DFT results

r2SCAN meta-GGA gives IrHfGe in P-62m, No. 189 a net spin moment of 0.00 μB/atom. DFT (PBE) gives YNaTe2 in R-3m, No. 166 a cell volume per atom of 32.1 Å^3/atom. r2SCAN meta-GGA gives Ca2MnSbO6 in P21/m a ΔEf of -2.48 eV atom⁻¹. r2SCAN meta-GGA gives V5Ge3 in I4/mcm, No. 140 (spin-unpolarized) a compression modulus of 190 GPa. r2SCAN meta-GGA predicts that V5Ga3 in I4/mcm has a maximum local magnetic moment of 1.31 μ_B, a μ_0M_s of 0.00 T, a spin polarization ratio at the Fermi energy (absolute value) of 0.0 % and an energy of the lowest non-ferromagnetic order relative to the ferromagnetic state of -53 meV per magnetic atom. the Hubbard-I limit (on PBEsol, with multiplets scaled as the lanthanides' are) predicts that UBiTe in I4/mmm, No. 139 has a Hubbard-I f-ion valence of 3 and an energy cost of promoting an electron from the occupied bands into the f states within Hubbard-I of 4.1 eV. r2SCAN+rVV10 gives Sc2LiI6 in P-31m, No. 162 an energy required to release solid I of 1.97 eV atom⁻¹ and a mass of iodine liberated in step 1 relative to initial sample mass of 73.9 %. DFT (PBEsol) gives KHgAuC3N3 in C2/m, No. 12 a ρ of 4.79 g/cm³. HSE06 hybrid DFT gives NiMnS2 in R-3m a calculated E_gap of 1.58 eV. HSE06 hybrid DFT gives K2NaAlH5 in C2/m a calculated minimum direct band gap of 0.74 eV. r2SCAN+rVV10 predicts that CoK2S2 in Ibam, No. 72 has a cell volume per atom of 25.1 Å^3/atom. PBEsol+DMFT at 600 K with a fixed double counting gives MnAcGe in P4/nmm, No. 129 (double counting: fixed, kelvin: 600) a magnetic-ion contribution to the states at the poorer edge of the DMFT gap (0 if there is no gap or a wide band sets it) of 0.0 %.